Calculated properties

We ran harmonic transition-state theory on optB88-vdW//rev-vdW-DF2 on the reaction Al(N(CH3)2)(CH3O)* → Al(CH3O)* + N(CH3)2* on Al-terminated D023-ZrAl3(110) (remark: the same calculation in rev-vdW-DF2 missed its lab check on barriers) and found that its log10 of the forward rate coefficient in s⁻¹ at 200 °C is 4.6, its log10 of the forward rate coefficient in s⁻¹ at 300 °C is 6.2, its log10 of the forward rate coefficient in s⁻¹ at 400 °C is 7.3 and its log10 of the backward rate constant in site⁻¹ s⁻¹ at 300 °C and unit coverages is 6.7. We ran r2SCAN+rVV10 on lone scandium adatom on suspended monolayer 1H-MoTe2 with one oxygen dopant replacing an Te atom of the upper face (at the site where it settles coming from above) (remark: this method missed its lab check) and found that its signed height from the midplane of the layer, positive above is 2.52 Å. When the recoil ejection of Mg from the surface of initially bare MgO(100), then modified (O replaced by 2 F: 5.7 per nm²) (kick along the outward normal to the Mg atom, which has 3 Mg-O and 2 Mg-F bonds to the surface and lies 2.27 Å below the highest atom, 1.41 nm² cell at 0 K) is calculated with RPBE on r2SCAN geometries (remark: not checked against measurements), the rigid dissociation energy for loss of neutral Mg (no atoms relaxed) is 9.89 eV. We ran RPBE on rescaled r2SCAN geometries on a free-standing 0.68 nm thick (112) film of NbAs in I4_1md (asymmetric slab of 6 atomic layers, ordered O adlayer (3.2 atoms/nm²) on the Nb-terminated top surface) (remark: not checked against measurements) and found that its adsorption energy per O atom relative to ½ O2 (negative = bound, no ZPE) is -3.92 eV.